First-principles data

compound & symmetry & method & result \\
\hline
CuAuAl4 & P4/mmm & r2SCAN & unscreened Drude plasma frequency ħω_p 7.02 eV; minimum principal-axis bare plasma energy ħω_p,min 6.27 eV; first (lowest) plasmon energy 16.17 eV; −ε′/ε″ (633 nm) 0.21; solar absorptance α_s (opaque) 32 %; T_lum (film thickness 10 nm) 46 % \\
Pt3Ga7 & Im-3m & r2SCAN & unscreened Drude plasma frequency ħω_p 4.98 eV; first (lowest) plasmon energy 14.89 eV; −ε′/ε″ (633 nm) 0.03; solar absorptance α_s (opaque) 41 %; T_lum (film thickness 10 nm) 21 %; average interband dielectric loss factor ε″ over the 800–2500 nm band 29 \\
La2Cu3Ga4Sn & P-4m2 & r2SCAN & unscreened Drude plasma frequency ħω_p 4.56 eV; minimum principal-axis bare plasma energy ħω_p,min 3.23 eV; first (lowest) plasmon energy 13.29 eV; −ε′/ε″ (633 nm) 0.00; solar absorptance α_s (opaque) 41 %; T_lum (film thickness 10 nm) 22 % \\
LiPdGa2 & Fm-3m & r2SCAN & unscreened Drude plasma frequency ħω_p 7.24 eV; first (lowest) plasmon energy 13.66 eV; −ε′/ε″ (633 nm) 0.15; solar absorptance α_s (opaque) 32 %; T_lum (film thickness 10 nm) 24 %; average interband dielectric loss factor ε″ over the 800–2500 nm band 19 \\